Computed values

Crystal; Symmetry; Case; Theory; Result; expt.
CuTe; -; P substituting for Te in a sheet, 6.25% P; PBE; "out-of-plane distance between the outermost atoms 4.007 Å; average bond length at the dopant site (4 nearest neighbors) 2.404 Å; per-atom area change ΔA/A0 -2.527 %"; -
r-BN; -; 2D sheet, 4-layer stack; rev-vdW-DF2; cleaving energy 0.39 J/m2; -
AgAlCuNi; F-43m, no. 216; -; rSCAN; density of states within about 0.4 eV of the Fermi energy 0.393 states/eV per atom; -
(100) OZn surface; P4_2/mnm, no. 136; 5.6 Å thick film; WC; electron affinity χ 3.95 eV; OZn (P63mc): electron affinity = 4.3 eV